Compound & System & Method & Remark & Result \\
\hline
otherwise clean Si(111)-2×2 with adatoms & reaction H* + H* → H2(g) (recombinative desorption) at an adatom and the nearest rest atom (Si-H and Si-H), 1.54 nm² slab cell & rev-vdW-DF2//r2SCAN+rVV10 & r2SCAN+rVV10 missed its lab check on barriers & reaction barrier 2.12 eV; E$_{b}$,rev referenced to the adsorbed products 0.72 eV \\
alpha-cristobalite SiO$_{2}$ (101) surface, single silanol coverage 4.9 /nm² & reaction O-SiMe2(NMe2)* + H → O-SiMe(NMe2)* + CH4 (ligand's removal by a hydrogen atom; following O-H* + SiMe2(NMe2)2 → O-SiMe2(NMe2)* + HNMe2; the grafted Si is bonded to one O of the surface), 1.63 nm² slab cell & r2SCAN+rVV10 & not checked against measurements & activation energy with respect to the adsorbed reactant 1.10 eV; apparent barrier referenced to separated reactants 1.05 eV; E$_{b}$,rev referenced to the adsorbed products 1.88 eV; overall energy barrier including desorption (largest rise from any state to a later one) 1.10 eV \\
β-Si$_{3}$N$_{4}$(0001) surface with OH and NH densities of 6.0 and 6.0 nm⁻², respectively & reaction O-H* + hexyne → O-(hexyne·H)* (hexyne = 3-hexyne), lateral cell area: 1.50 nm² & rev-vdW-DF2//r2SCAN+rVV10 & r2SCAN+rVV10 missed its lab check on barriers; the slab has a lower form & energy barrier with respect to the adsorbed state 1.69 eV; transition-state energy referenced to the reactants at infinite separation 1.12 eV \\